Computed values

Calculations on Hf2Sn2S5Te3 (space group Cm) with r²SCAN yield a density of states N(E) averaged over approximately E_F ± 0.4 eV of 0.170 states/eV per atom.
Calculations on the MgPb2Se5Sn2 (010) surface (space group Imm2) (thickness t = 12.0 Å) with HSEsol (remark: doubtful: it includes the strain energy of another functional's geometry) yield a surface energy σ of 0.14 J/m^2.
With HSE06, we obtain for Ga substituting for Tl in CsHgTlCl6 (space group P312) (1 in 6) a calculated width of the largest electronic gap close to E_F of 3.313 eV and a calculated E_LUMO − E_HOMO of 3.313 eV.
Calculations on an Au-for-Ni substitution (Au_{Ni}) (site 2 of 3) in CoNi5 (space group Cmmm) (substituted fraction x = 1/30) with r²SCAN yield a density of states N(E) averaged over approximately E_F ± 0.4 eV of 1.045 states/eV per atom, a near-E_F spin polarization of -74.54 %, a total magnetic moment per cell of 32.57 μB and a largest local magnetic moment (spin contribution) of 2.026 μB.
With TM, we obtain for a Ti-for-Ta substitution (Ti_{Ta}) in CoTa2 (space group I4/mcm) (substituted fraction x = 1/16) (remark: doubtful: it includes the strain energy of another functional's geometry) a substitution energy of 0.07 eV.
Calculations on the (001) surface of Zr3CoGe2 (space group Pnma) (10.4 Å film) with HSEsol yield a density of states N(E) averaged over approximately E_F ± 0.2 eV of 0.551 states/eV per atom.
With PBEsol, we obtain for InGa4PSb4 (space group R3m) a lowest optical phonon frequency at Γ (imaginary shown as negative) of 29.21 cm^-1.
Calculations on NiSnZr4 (space group P4/mcc) with PBEsol yield a density of states N(E) averaged over approximately E_F ± 0.4 eV of 1.179 states/eV per atom.